Calculated properties

DD-PBE0 on HSE06 geometries run on BN (F-43m), S on N's site next to interstitial H, charge +1, spin 1/2, about Cs symmetry, nucleus: B with 4 N at 1.53 to 1.59 Å, 2.21 Å from the atom with the most spin, mean of 2 alike (remark: this charge is never the stable one) finished: ¹¹B Fermi contact term A_iso = 13.8 MHz, b(¹¹B) (A∥ = a + 2b) = 1.01 MHz, nuclear quadrupole coupling constant of ¹¹B = -0.45 MHz, local spin population from Voronoi analysis = 0.020 electrons